[PBE0-D3(BJ)//ωB97X-D3(BJ)] gas-phase ion-pair process e⁻ + ZrH₃(SH) → ZrH₃⁺ + SH⁻ + e⁻ (remark: not checked against measurements): 0 K thermochemical limit for the reaction = 9.25 eV
[HSE06 hybrid DFT] beta-Si3N4 (P63/m), Fe on Si's site, charge +1, spin 5/2, about Cs symmetry, nucleus: Si with 4 N at 1.72 to 1.76 Å, 3.17 Å from the atom with the most spin (remark: a state with opposed spins is lower; not HSE06's ground state): Voronoi atomic spin population ρ = 0.006 electrons, integrated s spin density inside the atomic PAW sphere = -0.002 electrons, PAW-sphere p spin population of the atom = -0.005 electrons, d-orbital spin population in the atom's PAW sphere = 0.007 electrons
[r2SCAN+rVV10] wurtzite-structure ZnO with 25% of its cation sites occupied by Cd, zero stress, one Zn₃₆Cd₁₂O₄₈ special quasirandom structure (SQS), single-domain: clamped-ion piezoelectric constant e33 = -0.66 C/m2, piezoelectric tensor component e33, internal-displacement contribution = 2.12 C/m2, clamped-ion elastic modulus C33 = 281 GPa
[HISS] H_O (one H on an O site) in amorphous In₂O₃, mean across sites (remark: a learned potential made the glass; not checked against measurements): ΔE_fill per H from H₂ gas, empty vacancy q = 0, filled vacancy q = +1, EF at CBM (negative = energetically favourable) = -0.63 eV, ΔE_fill per H from H₂ gas, empty vacancy q = +2, filled vacancy q = +1, EF at CBM (negative = energetically favourable) = -0.21 eV